| formula | system | theory | remark | distance of the departing nitrogen atom from the attacked aluminum atom [Å] | Al–H attack distance (target atom to the attacking atom of the molecule) [Å] | r(attacking H···transferred H) [Å] | d(N_leaving–H_transferred) [Å] |
|---|---|---|---|---|---|---|---|
| a-Al3O3N | reaction Al-N + H2 → Al-H + H-N of one molecule with one Al-N bond, at one 1.92 Å bond picked for a low transition state, with the attacked Al bonded to 1 O and 3 N, and the leaving N to 4 Al at angles of 101°, 106° and 133° to the bond, with the molecule beside it, before it reacts | r2SCAN+rVV10 | a learned potential made the glass | 1.93 | 3.13 | 0.74 | 2.73 |